DFT results

r2SCAN gives the Pt-Pd-Co compound PtPdCo₄ in F4̄3m, #216 a density of 11.97 g/cm³, a mean distance to the nearest neighbour of 2.495 Å, a lattice constant a of 6.680 Å and a mean distance from Co to its 6 nearest neighbours of 2.362 Å. r2SCAN predicts that the Zr-Sn compound Zr₃Sn in P6₃/mmc, #194 has a density of 7.297 g/cm³, a mean distance to the nearest neighbour of 3.136 Å, a lattice constant a of 6.312 Å, a lattice constant c of 5.176 Å and a mean distance from the Zr site to its 12 nearest neighbours of 3.162 Å. r2SCAN predicts that half-Heusler TaIrGe (under biaxial strain of +2% in the (110) plane) has a density of 13.53 g/cm³, a mean distance to the nearest neighbour of 2.592 Å, a shortest distance from Ge to its first shell of neighbours of 2.594 Å, a longest distance from Ge to its first shell of neighbours of 2.627 Å and a strain normal to the (110) plane of -1.806 %. HSE06 gives SrGeSn₂O₆ in Imm2, #44 a density of 6.148 g/cm³, a mean distance to the nearest neighbour of 2.067 Å, a lattice constant a of 5.681 Å, a lattice constant b of 8.060 Å, a lattice constant c of 5.824 Å and a mean distance from the Ge site to its 5 nearest neighbours of 2.214 Å. r2SCAN+rVV10 predicts that SnO in P63mc has a density of 5.943 g/cm³, a mean distance to the nearest neighbour of 2.157 Å, a lattice constant a of 3.785 Å, a lattice constant c of 12.14 Å and a mean distance from the Sn site to its 4 nearest neighbours of 2.252 Å. Experiment gives SnO (cubic or tetragonal) a density of 6.446 g/cm³. r2SCAN gives Hf2Zr2TiCrN6 in C2 (remark: not the ground state) a density of 9.028 g/cm³, a mean distance to the nearest neighbour of 2.179 Å, a lattice constant a of 5.467 Å, a lattice constant b of 9.461 Å, a lattice constant c of 5.469 Å and a β of the conventional cell of 109.9 °. r2SCAN gives Lu4PAsBiSb in P2/m a density of 9.380 g/cm³, a mean distance to the nearest neighbour of 2.871 Å, a lattice constant a of 7.129 Å, a lattice constant b of 4.117 Å, a lattice constant c of 7.255 Å and a β of the conventional cell of 109.1 °. r2SCAN gives the W-Ni-Mg-Zn compound W₂Ni₆MgZn₃ in I4mm, #107 a density of 10.53 g/cm³, a mean distance to the nearest neighbour of 2.536 Å, a lattice constant a of 3.784 Å, a lattice constant c of 20.71 Å, a mean distance from Zn to its 12 nearest neighbours of 2.574 Å and a mean distance from Mg to its 12 nearest neighbours of 2.612 Å.